Simulation summary

Crystal	Space group	Case	Functional	Remark	Result
single Ag atom on freestanding 1H-phase WSe$_2$ monolayer with both Se atoms removed from each of two neighbouring columns	-	-	r2SCAN+rVV10	this method missed its lab check	E$_{ads}$ at the most favorable site, referenced to the isolated atom, positive for binding 2.68 eV; saddle-point energy for permeation relative to the free atom -0.68 eV; most favorable site energy measured from bulk silver 0.49 eV; energy at the through-sheet saddle point with respect to bulk silver 2.49 eV; most favourable site energy, adatom on the perfect sheet taken as zero -1.97 eV; energy change from an adatom on the pristine sheet to the transition state for crossing the sheet 0.03 eV
single Sr adatom on freestanding graphene with a divacancy passivated by 4 H atoms, one per edge atom	-	-	r2SCAN+rVV10	this method missed its lab check	E$_{ads}$ at the most favorable site, referenced to the isolated atom, positive for binding 1.64 eV; saddle-point energy for permeation relative to the free atom 1.92 eV; most favorable site energy measured from bulk strontium 0.34 eV; energy at the through-sheet saddle point with respect to bulk strontium 3.90 eV; most favourable site energy, adatom on the perfect sheet taken as zero -0.39 eV; energy change from an adatom on the pristine sheet to the transition state for crossing the sheet 3.17 eV
one K atom on unsupported monolayer h-BN with a di-vacancy defect	-	-	RPBE on r2SCAN+rVV10 geometries	the same calculation in r2SCAN+rVV10 missed its lab check	E$_{ads}$ at the most favorable site, referenced to the isolated atom, positive for binding 3.32 eV; saddle-point energy for permeation relative to the free atom 1.46 eV; most favourable site energy, adatom on the perfect sheet taken as zero -3.39 eV; energy change from an adatom on the pristine sheet to the transition state for crossing the sheet 1.38 eV
copper	Fm$\bar{3}$m	pair of substitutional aluminum atoms on the Cu sublattice, 108-atom host supercell	r²SCAN	this method missed its lab check on indium's pairs in Cu and Ag; may not be converged with the k-mesh	E$_b$ of the most stable configuration found (E$_b$ > 0 for attraction) 0.012 eV
lone vanadium atom on a free-standing one-layer 1H-MoS$_2$ membrane with one vacant S column (two S atoms missing)	-	-	r2SCAN+rVV10	this method missed its lab check	E$_{ads}$ at the most favorable site, referenced to the isolated atom, positive for binding 3.82 eV; saddle-point energy for permeation relative to the free atom -1.15 eV; most favorable site energy measured from bulk vanadium 1.09 eV; energy at the through-sheet saddle point with respect to bulk vanadium 3.76 eV; most favourable site energy, adatom on the perfect sheet taken as zero -1.39 eV; energy change from an adatom on the pristine sheet to the transition state for crossing the sheet 1.29 eV
Hf adatom on free-standing 1H-WS$_2$ monolayer with a W monovacancy	-	-	HSE06+rVV10 on r2SCAN+rVV10 geometries	the same calculation in r2SCAN+rVV10 missed its lab check	E$_{ads}$ at the most favorable site, referenced to the isolated atom, positive for binding 14.81 eV; most favourable site energy, adatom on the perfect sheet taken as zero -12.82 eV
Zr single atom on pristine 1T-phase HfS$_2$ monolayer, free-standing	-	-	HSE06+rVV10 on r2SCAN+rVV10 geometries	the same calculation in r2SCAN+rVV10 missed its lab check; may not be converged	E$_{ads}$ at the most favorable site, referenced to the isolated atom, positive for binding 5.09 eV; saddle-point energy for permeation relative to the free atom -1.97 eV
one Na atom on free-standing monolayer 1H-WSe2 with two Se vacancies, one in each face and as close as they can be	-	-	HSE06+rVV10 on r2SCAN+rVV10 geometries	the same calculation in r2SCAN+rVV10 missed its lab check	E$_{ads}$ at the most favorable site, referenced to the isolated atom, positive for binding 2.00 eV; saddle-point energy for permeation relative to the free atom 2.83 eV; most favourable site energy, adatom on the perfect sheet taken as zero -1.27 eV; energy change from an adatom on the pristine sheet to the transition state for crossing the sheet 3.57 eV